Q: What does rVV10 give for neutral titanium on the zirconium site (Ti_Zr) in Zr₂TiVS₈ (P-3m1, trigonal) (relative to the pure elements, supercell of 36 atoms) (remark: doubtful: the cells may differ in a second way, such as a distortion that only some of them made, so their differences needn't come from the stated change)?
A: The formation energy is 0.60 eV.

Q: What does AM05 give for Sr2HfS4 (Pbam)?
A: The computed widest gap near the Fermi level is 1.444 eV and the computed gap between filled and empty levels is 1.444 eV.

Task: estimate the HSE06 result for B₅N₄As (I-4m2, tetragonal).
Answer: lattice constant a 2.713 Å, lattice constant c 19.32 Å, density 4.320 g/cm³, mean distance to the nearest neighbour 1.639 Å and mean distance from As to its 4 nearest neighbours 1.929 Å

Q: What does HSE06 give for Cd₄ZnTe₅ (Cm, monoclinic)?
A: The volume is 34.0 Å³/atom.

Q: What does AM05 give for the (100) surface of TiRuAgAl (I-4m2) (3.7 Å film) (remark: doubtful: it includes the strain energy of another functional's geometry)?
A: The surface energy is 1.73 J/m2.

Task: estimate the HSE06 result for a neutral selenium vacancy (VSe) (next to 3 Sb) in a sheet of InSbSSe₂ (supercell of 35 atoms) (remark: doubtful).
Answer: ionization energy 5.50 eV

Q: What does r2SCAN+SOC give for the (110) surface of BaYIn2 (P4/mmm) (11.0 Å film)?
A: The density of states within about 0.2 eV of the Fermi level is 0.490 states/eV per atom.

Q: What does r2SCAN give for a (100)-oriented surface of Nb₂PdSi₂ (P4/mbm, tetragonal) (thickness t = 15.9 Å)?
A: The mean distance to the nearest neighbour is 2.469 Å, the distance between the film's outermost nuclei is 14.67 Å and the shortest distance between two atoms is 2.337 Å.